DFT results

gaseous Pt(NH2)4F2 by r2SCAN-D4//ωB97X-D3(BJ) (remark: spin-contaminated) => E(triplet) − E(singlet) 24.6 kJ mol⁻¹
gaseous Ru(CH3CH(CH3)O)Cl3 by ωB97M-V//ωB97X-D3(BJ) => E(triplet) − E(singlet) 29.7 kJ mol⁻¹
gaseous Ru(cyclo[CHCHCHCHN])(Si(OH)3) by ωB97M-V//ωB97X-D3(BJ) => E(triplet) − E(singlet) 51.0 kJ mol⁻¹
gaseous NiH(SH)Cl2 by PW6B95-D3(BJ)//ωB97X-D3(BJ) (remark: spin-contaminated; a species has a lower, rearranged form) => E(triplet) − E(singlet) 0.6 kJ mol⁻¹